When Rh3Co3Ru2 (No. 10) is calculated with r²SCAN, the N(E) within ~0.4 eV of EF is 1.225 states/eV per atom, the electron spin polarization in an energy window around EF is -13.28 %, the largest on-site spin moment is 2.088 μB and the ΔE_mix vs. P2/m Rh3Co5 and P2/m Rh3Ru5 is 106.9 meV/atom.